DFT results

According to r2SCAN+rVV10, Sc2Se3 in R-3m has a √⟨u_c²⟩ of Sc at 298 K of 0.109 Å, an rms displacement of Sc perpendicular to c at 298 K of 0.093 Å, a √⟨u_c²⟩ of Se at 298 K of 0.098 Å and an rms displacement of Se perpendicular to c at 298 K of 0.093 Å.
At the DFT-r2SCAN level, V4Co5Sb5 in #82 shows a √⟨u_c²⟩ of V at 298 K of 0.064 Å, an rms displacement of V perpendicular to c at 298 K of 0.065 Å, a √⟨u_c²⟩ of Co at 298 K of 0.064 Å, an rms displacement of Co perpendicular to c at 298 K of 0.065 Å, a √⟨u_c²⟩ of Sb at 298 K of 0.065 Å and an rms displacement of Sb perpendicular to c at 298 K of 0.065 Å.
At the DFT-r2SCAN level, AgGa3As2Se2 in #115 shows a √⟨u_c²⟩ of Ag at 298 K of 0.146 Å, an rms displacement of Ag perpendicular to c at 298 K of 0.198 Å, a √⟨u_c²⟩ of Ga at 298 K of 0.102 Å, an rms displacement of Ga perpendicular to c at 298 K of 0.098 Å, a √⟨u_c²⟩ of As at 298 K of 0.093 Å and an rms displacement of As perpendicular to c at 298 K of 0.088 Å.
According to DFT-r2SCAN, Rb2PbO3 in #36 has an rms displacement of O along the a axis at 298 K of 0.143 Å, a root-mean-square displacement of oxygen atoms along b at 298 K of 0.149 Å and a √⟨u_c²⟩ of O at 298 K of 0.131 Å.
According to DFT-r2SCAN, ordered Ba1.5Ca0.5Si in #72 has an rms displacement of Ba along the a axis at 298 K of 0.148 Å, a root-mean-square displacement of barium atoms along b at 298 K of 0.128 Å, a √⟨u_c²⟩ of Ba at 298 K of 0.161 Å, an rms displacement of Ca along the a axis at 298 K of 0.120 Å, a root-mean-square displacement of calcium atoms along b at 298 K of 0.122 Å and a √⟨u_c²⟩ of Ca at 298 K of 0.113 Å.
According to DFT-r2SCAN, Nd2MgRuO6 in #14 has an rms displacement of Ru along the a axis at 298 K of 0.056 Å, a root-mean-square displacement of ruthenium atoms along b at 298 K of 0.062 Å, a √⟨u_c²⟩ of Ru at 298 K of 0.058 Å, an rms displacement of O along the a axis at 298 K of 0.081 Å, a root-mean-square displacement of oxygen atoms along b at 298 K of 0.088 Å and a √⟨u_c²⟩ of O at 298 K of 0.084 Å.
At the DFT-r2SCAN level, NdMgSi2 in #141 shows a √⟨u_c²⟩ of Nd at 298 K of 0.074 Å, an rms displacement of Nd perpendicular to c at 298 K of 0.078 Å, a √⟨u_c²⟩ of Mg at 298 K of 0.093 Å, an rms displacement of Mg perpendicular to c at 298 K of 0.097 Å, a √⟨u_c²⟩ of Si at 298 K of 0.071 Å and an rms displacement of Si perpendicular to c at 298 K of 0.087 Å.
At the DFT-r2SCAN level, LaZnAl11O19 in #186 shows a √⟨u_c²⟩ of O at 298 K of 0.063 Å and an rms displacement of O perpendicular to c at 298 K of 0.062 Å.